DFT results

| formula | symmetry | system | functional | remark | m_h* (harmonic average over directions) [m_0] |
|---|---|---|---|---|---|
| C₄H₈N₂O₂Se | P1̄ | +3% uniaxial strain along [010], other dimensions held | r²SCAN+D3(BJ) | doubtful | 4.382 |